DFT results

SrO2 (Cmcm), Y substituting for Sr, 1 in 12
functional: r2SCAN
net spin moment of the cell: 1 μB
largest spin moment on one atom: 0.492 μB